Computed values

| Formula | Case | Functional | Remark | Result |
|---|---|---|---|---|
| clean Si(001)-2×1, with its top two layers of Ge | neutral Ge atom on Si's site, 2.36 nm² cell | rev-vdW-DF2//r²SCAN+rVV10 | r2SCAN+rVV10 missed its lab check | segregation energy from the ninth to the third atomic layer (between the dimer rows), negative if favourable -0.06 eV; E_seg(9→3), site below a dimer row, negative = favourable -0.05 eV; ΔE(9→4) between dimer rows, negative when favorable -0.03 eV; E_seg(9→4), site below a dimer row, negative = favourable 0.02 eV; segregation energy from the ninth to the sixth atomic layer, negative if favourable 0.00 eV |
| clean Si(001)-2×1, with its top two layers of Ge | neutral P atom on Si's site, 2.36 nm² cell | HSE06-D3(BJ)//r²SCAN+rVV10 | r2SCAN+rVV10 missed its lab check; its electronic state is in doubt; may include the trapping of the dopant's carrier | segregation energy from the ninth to the third atomic layer (between the dimer rows), negative if favourable -0.15 eV; E_seg(9→3), site below a dimer row, negative = favourable -0.61 eV; ΔE(9→4) between dimer rows, negative when favorable -0.18 eV; E_seg(9→4), site below a dimer row, negative = favourable -0.43 eV; segregation energy from the ninth to the sixth atomic layer, negative if favourable -0.19 eV |
| Si(001)-(2×1):Cl | neutral S atom on Si's site, slab model with a 2.36 nm² lateral cell | RPBE//r²SCAN+rVV10 | r2SCAN+rVV10 missed its lab check | segregation energy from the ninth to the third atomic layer (between the dimer rows), negative if favourable 0.09 eV; ΔE(9→4) between dimer rows, negative when favorable 0.00 eV; E_seg(9→4), site below a dimer row, negative = favourable -0.10 eV; segregation energy from the ninth to the sixth atomic layer, negative if favourable 0.00 eV; segregation energy from the ninth atomic layer to the top atomic layer, with that site's Cl gone to the gas as ½ Cl2 (negative if favourable) 0.06 eV |
| clean Si(001)-(2×1) whose top two atomic layers are Ge | neutral Ga atom on Si's site, slab model with a 2.36 nm² lateral cell | HSE06-D3(BJ)//r²SCAN+rVV10 | r2SCAN+rVV10 missed its lab check; its electronic state is in doubt | segregation energy from the ninth to the third atomic layer (between the dimer rows), negative if favourable -0.50 eV; ΔE(9→4) between dimer rows, negative when favorable -0.31 eV; E_seg(9→4), site below a dimer row, negative = favourable -0.17 eV; segregation energy from the ninth to the sixth atomic layer, negative if favourable -0.08 eV |